DFT (r2SCAN) predicts that Ga1 N4 P1 Zn2 in I$\bar{4}$, tetragonal has a crystallographic density D$_x$ of 5.63 g/cm³, an energy above the convex hull of competing phases of 12 meV per atom and a cohesive energy per atom of 4.14 eV/atom.
DFT (r2SCAN) predicts that Al5 N3 O3 in Pmm2, orthorhombic has a crystallographic density D$_x$ of 3.01 g/cm³, an energy above the convex hull of competing phases of 117 meV per atom and a cohesive energy per atom of 5.99 eV/atom.
r2SCAN+rVV10 gives F11 Sr3 Ta1 in Fmmm, orthorhombic a crystallographic density D$_x$ of 5.20 g/cm³, an energy above the convex hull of competing phases of 32 meV per atom and a cohesive energy per atom of 5.57 eV/atom.
DFT (r2SCAN) predicts that Ga1 In1 N2 in P$\bar{4}$m2, tetragonal has a crystallographic density D$_x$ of 6.60 g/cm³, an energy above the convex hull of competing phases of 57 meV per atom and a cohesive energy per atom of 4.02 eV/atom.
r2SCAN+U+rVV10 predicts that Bi1 Cu1 O2 in C2/c, monoclinic has a crystallographic density D$_x$ of 7.70 g/cm³.
DFT (r2SCAN) gives La1 Pt2 Si1 in I4$_1$/amd, tetragonal a crystallographic density D$_x$ of 11.58 g/cm³, an energy above the convex hull of competing phases of -31 meV per atom, a cohesive energy per atom of 6.21 eV/atom and an electronic density of states at the Fermi level N(E$_F$) of 0.53 per eV per atom.
DFT (r2SCAN) predicts that orthorhombic perovskite HoGaO$_3$ has a crystallographic density D$_x$ of 8.66 g/cm³ and an energy above the convex hull of competing phases of 27 meV per atom.
DFT (r2SCAN) predicts that Cl1 Co4 La3 Si4 in I$\bar{4}$m2, tetragonal has a crystallographic density D$_x$ of 5.80 g/cm³, an energy above the convex hull of competing phases of -4 meV per atom, a cohesive energy per atom of 5.12 eV/atom and an electronic density of states at the Fermi level N(E$_F$) of 0.44 per eV per atom.
DFT (r2SCAN) predicts that Nb1 S2 Sn1 in P6$_3$/mmc, hexagonal has a crystallographic density D$_x$ of 5.42 g/cm³, an energy above the convex hull of competing phases of 0 meV per atom, a cohesive energy per atom of 4.89 eV/atom and an electronic density of states at the Fermi level N(E$_F$) of 0.28 per eV per atom. As measured, Nb1 S2 Sn1 (P63/mmc) has a density of 5.51 g/cm³ (X-ray density, X-ray powder diffraction).
r2SCAN+rVV10 gives Cd1 Ga1 Sb1 Te1 in R3m, rhombohedral a crystallographic density D$_x$ of 5.72 g/cm³, an energy above the convex hull of competing phases of 42 meV per atom and a cohesive energy per atom of 2.73 eV/atom.
DFT (r2SCAN) predicts that germanium arsenide in C2/m, monoclinic has a crystallographic density D$_x$ of 4.51 g/cm³, an energy above the convex hull of competing phases of 5 meV per atom and a cohesive energy per atom of 3.43 eV/atom. Experimentally, it has a density of 5.37 g/cm³ (SiAs type, directly measured density).
r2SCAN+U gives BaCuO2 in P42/mmc a crystallographic density D$_x$ of 6.40 g/cm³.
r2SCAN+D4 predicts that Bi5Mo2O11Cl5 in P-1 has a crystallographic density D$_x$ of 6.74 g/cm³ and an energy above the convex hull of competing phases of 42 meV per atom.
DFT (r2SCAN) predicts that Bi16 Ni1 O56 Pt1 Ti14 in C2, monoclinic has a crystallographic density D$_x$ of 7.54 g/cm³, an energy above the convex hull of competing phases of 28 meV per atom and a cohesive energy per atom of 5.32 eV/atom.
DFT (r2SCAN) predicts that K2 S5 Sn2 in C2/c, monoclinic has a crystallographic density D$_x$ of 3.27 g/cm³, an energy above the convex hull of competing phases of -20 meV per atom and a cohesive energy per atom of 3.47 eV/atom. When K2 S5 Sn2 (C2/c) is measured, the density is 3.33 g/cm³ (monoclinic, X-ray).
r2SCAN+D4 gives Bi2 Ge3 Te6 in C2/m, monoclinic a crystallographic density D$_x$ of 6.65 g/cm³ and an energy above the convex hull of competing phases of 75 meV per atom. Experiment gives Bi2 Ge3 Te6 (hexagonal, R-3m) a density of 7.15 g/cm³.
r2SCAN+U predicts that brannerite-type manganese metavanadate in C2/m, monoclinic has a crystallographic density D$_x$ of 4.13 g/cm³ and an energy above the convex hull of competing phases of -17 meV per atom.
DFT (r2SCAN) gives Ag1 Au13 Cu8 Pd2 in Cmmm, orthorhombic a crystallographic density D$_x$ of 15.34 g/cm³, an energy above the convex hull of competing phases of 1 meV per atom, a cohesive energy per atom of 3.69 eV/atom and an electronic density of states at the Fermi level N(E$_F$) of 0.23 per eV per atom.
DFT (r2SCAN) predicts that cesium hexafluorosilicate in Fm$\bar{3}$m, cubic has a crystallographic density D$_x$ of 3.86 g/cm³, an energy above the convex hull of competing phases of -87 meV per atom and a cohesive energy per atom of 4.69 eV/atom.
DFT (r2SCAN) predicts that Cs11 La13 N2 S23 in Pm, monoclinic has a crystallographic density D$_x$ of 4.36 g/cm³, an energy above the convex hull of competing phases of 31 meV per atom and a cohesive energy per atom of 4.88 eV/atom.
DFT (r2SCAN) predicts that La12PuIr5O36 in P-1 has a crystallographic density D$_x$ of 7.12 g/cm³, an energy above the convex hull of competing phases of 22 meV per atom and a cohesive energy per atom of 6.09 eV/atom.
BEEF-vdW gives Gd2 O7 Pt2 in Fd$\bar{3}$m, cubic a crystallographic density D$_x$ of 9.60 g/cm³ and an energy above the convex hull of competing phases of -133 meV per atom.
DFT (r2SCAN) gives Li2 Ni3 O8 Zn1 in P2$_1$3, cubic a crystallographic density D$_x$ of 4.93 g/cm³, an energy above the convex hull of competing phases of -4 meV per atom and a cohesive energy per atom of 4.33 eV/atom.
r2SCAN+U predicts that Fe2 Mo1 O9 Sr3 in C2/m, monoclinic has a crystallographic density D$_x$ of 5.56 g/cm³ and an energy above the convex hull of competing phases of 1 meV per atom.